{"compound": "tetragonal Th2N2Te", "space_group": "I4/mmm, #139", "method": "HSE06 hybrid DFT", "E_form [eV atom⁻¹]": -2.0}
{"compound": "antifluorite magnesium stannide", "method": "r²SCAN+rVV10", "E_form [eV atom⁻¹]": -0.3, "experiment": "formation enthalpy -80.4 kJ/mol (298 K, derived from thermodynamic data)"}